DFT results

## single Ge_ad on Si(111) with all top-layer Si atoms singly Cl-terminated
r²SCAN+rVV10 results
remark: may depend on the cell and k-mesh
nearest-neighbor Cl distance at the saddle point of the minimum-barrier hop: 2.45 Å
perpendicular height at the transition state for the most favourable hop, referenced to the clean surface's highest atom: 1.26 Å
adatom spin moment magnitude (Hirshfeld) at the lowest-barrier hopping saddle point: 0.76 μ_B